Simulation summary

MgMoN2(0001) [P6_3/mmc] with a RuAl(100) [Pm-3m] overlayer, lattice match 3 | r²SCAN+rVV10 (remark: this method failed a lab check: work of separation) | work of separation 2.43 J/m²